spinel CuS4Ti2 by DFT-r2SCAN → magnetic moment 0.11 μ_B/atom
CaMnTe2 (P-3m1) by r2SCAN+rVV10 → magnetic moment 0.00 μ_B/atom
C15H16ClCuN3O2 (P-1) by r2SCAN+rVV10 → magnetic moment 0.03 μ_B/atom
CuAl6(PO4)4(OH)8·4H2O (P-1, triclinic) by DFT-r2SCAN → magnetic moment 0.02 μ_B/atom
LiNpO3Rb (Cmcm, orthorhombic) by DFT-r2SCAN → magnetic moment 0.50 μ_B/atom
Co4GaLa4 (C2/m, monoclinic) by DFT-r2SCAN → magnetic moment 0.00 μ_B/atom
CuF9Pd2Rb3 (C2/m, monoclinic) by DFT-r2SCAN → magnetic moment 0.00 μ_B/atom
AmK5P4Ta (Cc, monoclinic) by r2SCAN+rVV10 → magnetic moment 0.64 μ_B/atom
chromium phosphate (CrPO4) (Pnma, orthorhombic) by r2SCAN+U → magnetic moment 0.00 μ_B/atom
Am3O7U (Cmcm, orthorhombic) by r2SCAN+U → magnetic moment 1.73 μ_B/atom
B4RuU (Cmmm, orthorhombic) by DFT-r2SCAN → magnetic moment 0.00 μ_B/atom
Hf3MnSn2Zr3 (P-62m, hexagonal) by DFT-r2SCAN → magnetic moment 0.31 μ_B/atom
Ni4P4U3 (Immm, orthorhombic) by DFT-r2SCAN → magnetic moment 0.00 μ_B/atom
CoFeSb4 (P2/m, monoclinic) by DFT-r2SCAN → magnetic moment 0.02 μ_B/atom
Fe4WZn (F-43m, cubic) by DFT-r2SCAN → magnetic moment 1.29 μ_B/atom
Cs2Mn3S4 (C222, orthorhombic) by r2SCAN+rVV10 → magnetic moment 0.56 μ_B/atom
Cr3Cu2HfS8 (Pmna, orthorhombic) by DFT-r2SCAN → magnetic moment 0.58 μ_B/atom
Mg2VNi3Sb3 (Cc) by DFT-r2SCAN → magnetic moment 0.00 μ_B/atom
As4IrNi3Sr2 (P-4m2, tetragonal) by DFT-r2SCAN → magnetic moment 0.00 μ_B/atom
Al2Sc3Zn7 (R-3m, rhombohedral) by DFT-r2SCAN → magnetic moment 0.00 μ_B/atom
K3S6TiU2 (C2/m, monoclinic) by DFT-r2SCAN → magnetic moment 0.58 μ_B/atom
AcCs4O12Pa3 (Im-3m, cubic) by DFT-r2SCAN → magnetic moment 0.07 μ_B/atom
Ge2InY3 (Pnma, orthorhombic) by DFT-r2SCAN → magnetic moment 0.07 μ_B/atom
CuFeLa2O6 (P2_1/c, monoclinic) by r2SCAN+U → magnetic moment 0.30 μ_B/atom